Computed values

r2SCAN+rVV10 predicts that O2 on Se's site in free-standing monolayer 1T-ZrSe2 (remark: depends on the cell's size; the same atoms are lower as another defect; not checked against measurements) has a formation energy of the neutral defect relative to gas-phase O$_2$ and solid Se of -4.49 eV. harmonic transition-state theory on RPBE//rev-vdW-DF2 predicts that the reaction Mo(NH3)(Cp)* → Mo(Cp)* + NH3* on Mo/N-terminated β-Mo2N(001) (remark: the program warned about an electronic state) has a log10 k$_b$ (s⁻¹ per site, unit coverages) at 300 °C of 3.0.